Computed values

PBEsol run on ScVB2 (100) surface in Pmn21, No. 31, 7.6 Å film finished: mean distance to the nearest neighbour = 2.001 Å, distance between the film's outermost nuclei = 6.641 Å, shortest distance between two atoms = 1.712 Å
PBE run on lautite (CuAsS), (100) face, 11.4 Å film finished: mean distance to the nearest neighbour = 2.267 Å, distance between the film's outermost nuclei = 9.643 Å, shortest distance between two atoms = 2.221 Å
PBE run on Sc4AlN5 in I4/mmm, (110) surface, 6.7 Å film finished: mean distance to the nearest neighbour = 2.125 Å, distance between the film's outermost nuclei = 4.447 Å, shortest distance between two atoms = 1.951 Å
r2SCAN run on ScIn2Cu3O6 (010) surface in C2/m, No. 12, 4.9 Å film finished: mean distance to the nearest neighbour = 1.874 Å, distance between the film's outermost nuclei = 3.115 Å, shortest distance between two atoms = 1.787 Å